DFT results

r2SCAN + Boltzmann transport with a constant mean free path gives LaPdPb in #189 (r²SCAN geometry) (remark: this method missed its lab check; the bands' parts of the mean Hall coefficient nearly cancel, so unequal scattering could change even its sign; so anisotropic that a polycrystal's value can lie far from the mean) an apparent carrier density from the size of the mean Hall coefficient at 295 K of 1.17 ×10²² cm⁻³ and a Hall mobility at 295 K per nm of mean free path of 1.29 cm²/(V s).
r2SCAN + Boltzmann transport with a constant mean free path predicts that Hf2S in #194 (r²SCAN geometry) (remark: this method missed its lab check) has an apparent carrier density from the size of the mean Hall coefficient at 295 K of 0.610 ×10²² cm⁻³ and a Hall mobility at 295 K per nm of mean free path of 4.15 cm²/(V s).
r2SCAN + spin-orbit coupling + Boltzmann transport with a constant mean free path gives Ni8Bi8SI in #75 (r²SCAN geometry) (remark: the same calculation in r2SCAN missed its lab check; so anisotropic that a polycrystal's value can lie far from the mean) an apparent carrier density from the size of the mean Hall coefficient at 295 K of 0.937 ×10²² cm⁻³ and a Hall mobility at 295 K per nm of mean free path of 2.18 cm²/(V s).
LAK + Boltzmann transport with a constant mean free path predicts that Nb3Al2C in #213 (r²SCAN geometry) (remark: the same calculation in r2SCAN missed its lab check) has an apparent carrier density from the size of the mean Hall coefficient at 295 K of 0.530 ×10²² cm⁻³ and a Hall mobility at 295 K per nm of mean free path of 3.47 cm²/(V s).
r2SCAN + spin-orbit coupling + Boltzmann transport with a constant mean free path gives LuNiBC in #129 (r²SCAN geometry) (remark: the same calculation in r2SCAN missed its lab check) an apparent carrier density from the size of the mean Hall coefficient at 295 K of 1.63 ×10²² cm⁻³ and a Hall mobility at 295 K per nm of mean free path of 1.62 cm²/(V s).
HSE06 + Boltzmann transport with a constant mean free path gives NaTl in #63 (r²SCAN geometry, cell setting with c < b < a) (remark: the same calculation in r2SCAN missed its lab check; so anisotropic that a polycrystal's value can lie far from the mean) an apparent carrier density from the size of the mean Hall coefficient at 295 K of 5.27 ×10²² cm⁻³ and a Hall mobility at 295 K per nm of mean free path of 0.718 cm²/(V s).
HSE06 + Boltzmann transport with a constant mean free path gives MoP2 in Cmc21 (r2SCAN structure, axes a < c < b) (remark: the same calculation in r2SCAN missed its lab check; so anisotropic that a polycrystal's value can lie far from the mean) an apparent carrier density from the size of the mean Hall coefficient at 295 K of 0.412 ×10²² cm⁻³ and a Hall mobility at 295 K per nm of mean free path of 2.23 cm²/(V s).
LAK + Boltzmann transport with a constant mean free path gives ScNi in #221 (r²SCAN geometry) (remark: the same calculation in r2SCAN missed its lab check) an apparent carrier density from the size of the mean Hall coefficient at 295 K of 20.0 ×10²² cm⁻³ and a Hall mobility at 295 K per nm of mean free path of 0.437 cm²/(V s).
HSE06 + Boltzmann transport with a constant mean free path gives Ni12P5 in #87 (r²SCAN geometry) (remark: the same calculation in r2SCAN missed its lab check) an apparent carrier density from the size of the mean Hall coefficient at 295 K of 31.1 ×10²² cm⁻³ and a Hall mobility at 295 K per nm of mean free path of 0.121 cm²/(V s).
PBEsol + Boltzmann transport with a constant mean free path gives YReB4 in #55 (crystal structure from r2SCAN, cell edges c, a, b in order of increasing length) (remark: the same calculation in r2SCAN missed its lab check; the mean Hall coefficient's sign depends on the scattering that is assumed) an apparent carrier density from the size of the mean Hall coefficient at 295 K of 2.14 ×10²² cm⁻³ and a Hall mobility at 295 K per nm of mean free path of 1.19 cm²/(V s).
LAK + Boltzmann transport with a constant mean free path predicts that Zr2Ag in #139 (r²SCAN geometry) (remark: the same calculation in r2SCAN missed its lab check; the mean Hall coefficient's sign depends on the scattering that is assumed) has an apparent carrier density from the size of the mean Hall coefficient at 295 K of 8.02 ×10²² cm⁻³ and a Hall mobility at 295 K per nm of mean free path of 0.429 cm²/(V s).
LAK + Boltzmann transport with a constant mean free path gives CsCl-type YIn (r²SCAN geometry) (remark: the same calculation in r2SCAN missed its lab check) an apparent carrier density from the size of the mean Hall coefficient at 295 K of 0.964 ×10²² cm⁻³ and a Hall mobility at 295 K per nm of mean free path of 2.64 cm²/(V s).
r2SCAN + Boltzmann transport with a constant mean free path gives LaIr5 in #191 (r²SCAN geometry) (remark: this method missed its lab check) an apparent carrier density from the size of the mean Hall coefficient at 295 K of 4.02 ×10²² cm⁻³ and a Hall mobility at 295 K per nm of mean free path of 2.03 cm²/(V s).
LAK + Boltzmann transport with a constant mean free path gives HfVP in #62 (relaxed using the r2SCAN functional, b the shortest axis and c the longest) (remark: the same calculation in r2SCAN missed its lab check) an apparent carrier density from the size of the mean Hall coefficient at 295 K of 10.2 ×10²² cm⁻³ and a Hall mobility at 295 K per nm of mean free path of 0.264 cm²/(V s).
r2SCAN + Boltzmann transport with a constant mean free path predicts that Ti5Ge3 in P63/mcm (r2SCAN structure) (remark: this method missed its lab check; the bands' parts of the mean Hall coefficient nearly cancel, so unequal scattering could change even its sign) has an apparent carrier density from the size of the mean Hall coefficient at 295 K of 5.46 ×10²² cm⁻³ and a Hall mobility at 295 K per nm of mean free path of 0.487 cm²/(V s).
r2SCAN + spin-orbit coupling + Boltzmann transport with a constant mean free path predicts that LaRh3Si2 in #74 (crystal structure from r2SCAN, cell edges c, a, b in order of increasing length) (remark: the same calculation in r2SCAN missed its lab check; so anisotropic that a polycrystal's value can lie far from the mean) has an apparent carrier density from the size of the mean Hall coefficient at 295 K of 0.300 ×10²² cm⁻³ and a Hall mobility at 295 K per nm of mean free path of 5.26 cm²/(V s).
HSE06 + Boltzmann transport with a constant mean free path predicts that NbRh in #51 (crystal structure from r²SCAN, cell edges b, c, a in order of increasing length) (remark: the same calculation in r2SCAN missed its lab check) has an apparent carrier density from the size of the mean Hall coefficient at 295 K of 5.16 ×10²² cm⁻³ and a Hall mobility at 295 K per nm of mean free path of 1.44 cm²/(V s).
HSE06 + Boltzmann transport with a constant mean free path gives Ca5Ir in #62 (crystal structure from r2SCAN, cell edges c, a, b in order of increasing length) (remark: the same calculation in r2SCAN missed its lab check) an apparent carrier density from the size of the mean Hall coefficient at 295 K of 0.944 ×10²² cm⁻³ and a Hall mobility at 295 K per nm of mean free path of 2.32 cm²/(V s).
LAK + Boltzmann transport with a constant mean free path gives BaCu2Sb2 in #129 (r²SCAN geometry) (remark: the same calculation in r2SCAN missed its lab check; so anisotropic that a polycrystal's value can lie far from the mean) an apparent carrier density from the size of the mean Hall coefficient at 295 K of 1.09 ×10²² cm⁻³ and a Hall mobility at 295 K per nm of mean free path of 2.88 cm²/(V s).
LAK + Boltzmann transport with a constant mean free path gives PtPb4 in #125 (r²SCAN geometry) (remark: the same calculation in r2SCAN missed its lab check; the mean Hall coefficient's sign depends on the scattering that is assumed) an apparent carrier density from the size of the mean Hall coefficient at 295 K of 1.97 ×10²² cm⁻³ and a Hall mobility at 295 K per nm of mean free path of 1.89 cm²/(V s).
r2SCAN + Boltzmann transport with a constant mean free path predicts that YPb2 in #63 (crystal structure from r2SCAN, cell edges c, a, b in order of increasing length) (remark: this method missed its lab check; the bands' parts of the mean Hall coefficient nearly cancel, so unequal scattering could change even its sign) has an apparent carrier density from the size of the mean Hall coefficient at 295 K of 21.1 ×10²² cm⁻³ and a Hall mobility at 295 K per nm of mean free path of 0.194 cm²/(V s).
LAK + Boltzmann transport with a constant mean free path gives C11b TaNi2 (r²SCAN geometry) (remark: the same calculation in r2SCAN missed its lab check; the lattice has imaginary phonons at 295 K in one or more functionals) an apparent carrier density from the size of the mean Hall coefficient at 295 K of 6.19 ×10²² cm⁻³ and a Hall mobility at 295 K per nm of mean free path of 0.716 cm²/(V s).
r2SCAN + spin-orbit coupling + Boltzmann transport with a constant mean free path predicts that TlMo3Te3 in #176 (r²SCAN geometry) (remark: the same calculation in r2SCAN missed its lab check; without dispersion, so weakly bound layers or chains may lie too far apart; its Fermi surface is small, so slight doping could change this greatly; so anisotropic that a polycrystal's value can lie far from the mean; numerically unsure, as it hardly conducts in one direction) has an apparent carrier density from the size of the mean Hall coefficient at 295 K of 0.0161 ×10²² cm⁻³.
r2SCAN + spin-orbit coupling + Boltzmann transport with a constant mean free path gives Hf2CoP in #11 (relaxed using the r2SCAN functional, b the shortest axis and c the longest) (remark: the same calculation in r2SCAN missed its lab check) an apparent carrier density from the size of the mean Hall coefficient at 295 K of 15.2 ×10²² cm⁻³ and a Hall mobility at 295 K per nm of mean free path of 0.268 cm²/(V s).